First-principles data

AuRu2Y3 (space group P4/mmm, #123) / DFT-PBEsol / lowest zone-centre optic mode frequency (negative when imaginary) 58.13 cm^-1
CPb6Si3 (space group R3m, #160) / PET-MAD-S 1.6 (machine-learned potential) / lowest zone-centre optic mode frequency (negative when imaginary) 21.11 cm^-1
Cu2FeAlO4 (space group P-3m1) / PET-OMat-S (machine-learned potential) / lowest zone-centre optic mode frequency (negative when imaginary) 60.33 cm^-1
orthorhombic Se2Si (space group Ibam, #72) / r2SCAN+D3(BJ) / lowest zone-centre optic mode frequency (negative when imaginary) 51.66 cm^-1